DFT results

Ti7VMo4Co4 (space group Fd-3m), far pair | AM05 | DOS within ~0.4 eV of E_F: 0.884 states/eV per atom